Computed values

B1 magnesium sulfide, at 10 GPa / PET-OMAD-S (machine-learned potential) / aggregate compressional wave velocity V_P 8.121 km/s / transverse elastic wave velocity in the polycrystal 4.929 km/s / θ_D from elastic constants 649.1 K